{"compound": "BiInSb2Te6", "space_group": "Pm", "system": "2D form, 2-layer stack", "method": "MGGAC", "remark": "doubtful", "E_vac − E_VBM [eV]": 5.3}
{"compound": "BaNbRhO6", "space_group": "P312", "system": "(11-20) slab, 7.9 Å thick film", "method": "r²SCAN", "E_vac − E_VBM [eV]": 5.9}
{"compound": "FrInO2", "space_group": "I-42d", "system": "(110) slab, 6.7 Å thick film", "method": "r2SCAN+rVV10", "E_vac − E_VBM [eV]": 4.7}
{"compound": "silver indium ditelluride", "space_group": "Pna21", "system": "(010) slab, 13.6 Å thick film", "method": "PBEsol", "E_vac − E_VBM [eV]": 5.0}
{"compound": "AlN", "space_group": "P42/mnm", "system": "(110) surface, 16.8 Å film", "method": "PBEsol", "E_vac − E_VBM [eV]": 5.7, "lab value": "AlN (P63mc): ionisation energy 9.5 eV (air-exposed epitaxial film, unchanged after sputter and anneal, synchrotron ARUPS)"}
{"compound": "AlBiS2", "space_group": "R-3m", "system": "(11-20) slab, 10.5 Å thick film", "method": "HSE06", "E_vac − E_VBM [eV]": 5.2}
{"compound": "Bi3InSb2Te9", "system": "sheet", "method": "vdW-DF-cx", "remark": "doubtful", "E_vac − E_VBM [eV]": 5.2}
{"compound": "Sb2SSeI2", "space_group": "Pm", "system": "2D form, 3-layer stack", "method": "TASK", "remark": "doubtful", "E_vac − E_VBM [eV]": 5.6}
{"compound": "SrCaSi", "space_group": "F-43m", "system": "(110) surface, 10.4 Å film", "method": "HSE12s", "E_vac − E_VBM [eV]": 3.2}
{"compound": "Sr4SbBr5", "space_group": "C2/m", "system": "(010) slab, 9.2 Å thick film", "method": "HSE06", "E_vac − E_VBM [eV]": 4.1}
{"compound": "InClBr2", "space_group": "P1", "system": "2D form, layer number N = 1", "method": "mTASK", "E_vac − E_VBM [eV]": 8.1}
{"compound": "Ga3Al2P4Sb", "space_group": "R3m", "system": "(11-20) slab, 7.9 Å thick film", "method": "r²SCAN", "E_vac − E_VBM [eV]": 5.3}